Calculated properties

| crystal | symmetry | case | method | remark | result |
|---|---|---|---|---|---|
| Hf2N2Se | Immm | P substituting for Se, 1 in 5 | r2SCAN | - | calculated widest gap near the Fermi level 1.492 eV; calculated gap between filled and empty levels 0.615 eV |
| TiNb₅ | Cmmm, No. 65 | (100)-oriented surface, 9.2 Å film | r2SCAN | - | mean distance to the nearest neighbour 2.744 Å; distance between the film's outermost nuclei 6.753 Å; shortest distance between two atoms 2.697 Å |
| Mg3HfNi4 | P4/mmm | (110) surface, 6.5 Å film | GAM | doubtful: it includes the strain energy of another functional's geometry | surface energy 1.63 J/m² |
| Au₄Si | C222₁, No. 20 | - | PBEsol | - | formation energy -0.04 eV per atom |
| ordered K₀.₅Rb₀.₅CdF₃ | Fm3̄m, No. 225 | - | AM05 | - | highest zone-centre vibration of the computed cell 477.2 cm⁻¹ |
| Ti5Te4 | I4/m | Cr substituting for Ti (12-fold site), 1 in 15 | HSE06 | - | substitution energy 1.86 eV |
| Ag₃Cu₇ | P4mm, No. 99 | - | BEEF-vdW | - | density of states within about 0.2 eV of the Fermi level 0.294 states/eV per atom |
| Pd₅Al₆ | C2/m, No. 12 | - | r2SCAN | - | lattice constant a 7.442 Å; lattice constant b 12.67 Å; lattice constant c 4.245 Å; density 7.009 g/cm³; mean distance to the nearest neighbour 2.585 Å; β of the conventional cell 124.8 ° |